Calculated properties

Crystal & Space group & Method & Remark & Result & expt. \\
\hline
Zr3NiPtAuZn3 & P-6 & r2SCAN & - & main component V$_{zz}$ of the EFG tensor at Zr 3.84 ×10²¹ V/m²; electric field gradient asymmetry η at the zirconium nucleus 0.41; Zr quadrupolar coupling constant C$_{Q}$ (absolute value) 16.3 MHz; highest-frequency Zr NQR line 4.76 MHz; main component V$_{zz}$ of the EFG tensor at Ni 6.03 ×10²¹ V/m²; electric field gradient asymmetry η at the nickel nucleus 0.00 & - \\
tetragonal Cl$_{4}$CrRb$_{2}$ & #139 & HSE06 & - & max. abs. magnetic moment per Cr atom (within atomic spheres) 3.49 Bohr magnetons & ordered moment = 3.8 μB (K2NiF4 type, for Cr, 4.3 K, neutron scattering) \\
Sc3P2 & Pnma & r2SCAN & - & ρλ figure of merit along the worst transport axis 37.3 ×10⁻¹⁶ Ω m²; spin polarization of the current 23 % & - \\
Yb4Mg3H14 & P-62m & r2SCAN & - & m$_{e}$* (∥ ab) 1.3 m_0; m$_{e}$*[001] 0.58 m_0 & - \\
tetragonal AlFe$_{6}$Si & #123 & r2SCAN & - & magnetisation μ$_{0M}$ 1.79 T; spin polarisation at the Fermi level 19 % & Fe3Al0.5Si0.5 (alloy): saturation moment per atom = 1.38 μB (10 K, spontaneous magnetisation, vibrating sample magnetometer) \\
monoclinic MnUF$_{6}$·3H$_{2}$O & #15 & r²SCAN+U & - & modulus of rigidity (G) 24.2 GPa; Young modulus 62.8 GPa; ν 0.30; density ρ 4.43 g/cc; bulk modulus B 47.8 GPa; universal anisotropic index 0.68 & density = 4.41 g/cm³ (monoclinic) \\
cubic LiMg$_{2}$Tl & #225 & r2SCAN & - & formation energy per atom -0.15 eV per atom & - \\
Ca2ZnSn & Fm-3m & r2SCAN & metallic, and in good metals electrons carry most of the heat & bulk/shear modulus ratio 1.26; longitudinal sound velocity 4.38 km/s; transverse sound velocity 2.72 km/s; v$_{m}$ 3.00 km/s; characteristic Debye temperature Θ 300 K; minimum lattice thermal conductivity κ$_{min}$ 0.61 W/mK & - \\
SrNi2BiSb & P21/m & r2SCAN & - & plasma frequency 3.53 eV; √⟨v_F²⟩ 4.31 ×10⁵ m/s; product of electrical resistivity ρ and carrier mean free path λ 18.6 ×10⁻¹⁶ Ω m²; lowest plasma frequency ω$_{p}$ 2.16 eV; maximum plasma frequency 4.06 eV; ρ × λ (best axis) 14.2 ×10⁻¹⁶ Ω m² & - \\
CaRh4Ga6 & P-6m2 & r2SCAN & - & Ca 3d contribution to N(E$_{F}$) in states per eV per Ca atom 0.26; Rh 4d contribution to N(E$_{F}$) in states per eV per Rh atom 0.36; Ga 4s contribution to N(E$_{F}$) in states per eV per Ga atom 0.035; Ga 4p contribution to N(E$_{F}$) in states per eV per Ga atom 0.25 & - \\
orthorhombic F$_{11}$Sn$_{2}$Sr & #65 & r²SCAN with spin–orbit coupling & - & magnetocrystalline anisotropy constant 0.027 MJ/m³; anisotropy energy E$_{ani}$ 0.042 meV per magnetic atom & - \\
SrPbGa4O8 & Imm2 & r2SCAN & - & formation energy per atom -2.13 eV per atom & - \\